[ωB97M-V//ωB97X-D3(BJ)] gaseous RuI2(CO)3, name: tricarbonyldiiodoruthenium (remark: not checked against measurements; probably a little low, as the bonds to iodine come out too short): vertical EA = 2.52 eV, anion VDE = 3.19 eV
[HSE06 on r²SCAN+rVV10 geometries] tetragonal P42/nmc ZrO2, in-plane cell vectors of the polar phase's (111) plane scaled by 0% biaxial strain, own orientation of lowest energy (remark: not checked against measurements): calculated E_gap = 5.71 eV
[r²SCAN+rVV10] polar o-ZrO2 with 12.5% of the cations replaced by Ga and 3.12% of the O sites left vacant as compensation, 0 GPa, Zr28Ga4O62 quasirandom supercell, single configuration (remark: the polar phase is strongly distorted): effective number of nearest neighbors of Ga = 5.1, d_mean(Ga), bond length = 1.956 Å, effective number of nearest neighbors of Zr = 6.3, d_mean(Zr), bond length = 2.129 Å, effective number of nearest neighbors of O = 3.2, d_mean(O), bond length = 2.105 Å
[RPBE//rev-vdW-DF2] CH3C(C)NCHC on Ni(111) (remark: the same calculation in rev-vdW-DF2 missed its lab check): E_form (ref. CH4(g), NH3(g), H2(g)) = 7.58 eV
[DFT-PBEsol] La3Pt4Zn4 in Immm, crystal structure from r²SCAN, cell edges a, b, c in order of increasing length: Sharvin conductance per unit area through the (111) plane = 0.472 ×10¹⁵ S/m²
[ωB97X-D3(BJ)] gaseous Cu(acac)(NH3), name: (acetylacetonato)(ammine)copper: ZPVE = 4.115 eV
[detailed balance with unit sticking on RPBE//rev-vdW-DF2] Al(CH3)2Br on Mo(111) (remark: the same calculation in rev-vdW-DF2 missed its lab check on binding energies): base-10 logarithm of the desorption rate constant in s⁻¹ at 200 °C = -4.1, base-10 logarithm of the desorption rate constant in s⁻¹ at 300 °C = -0.2, base-10 logarithm of the desorption rate constant in s⁻¹ at 400 °C = 2.6
[ωB97M-V/SMD//B3LYP-D4] aqueous-phase Si–N bond cleavage by H2O, aided by F⁻, in the SiN_x model cluster Si(NH2)3-NH2, 3 additional explicit water molecules, 1 M etchant, associative pathway, not the lowest path found (remark: this method missed its lab check; ωB97M-V's Si-N barriers are far below those from measured etch rates): overall free-energy barrier ΔG‡ (25 °C, largest climb from the reactants or any earlier minimum) = 100.4 kJ mol⁻¹